We ran r2SCAN+rVV10 on monoclinic GaTlO<sub>2</sub> (space group No. 5) and found that its modulus of elasticity in shear is 20.9 GPa and its Young's modulus (Y) is 57.3 GPa.

When tetragonal Bi<sub>2</sub>MgCs<sub>4</sub> (space group No. 140) is calculated with DFT-r2SCAN, the modulus of elasticity in shear is 5 GPa and the Young's modulus (Y) is 13 GPa.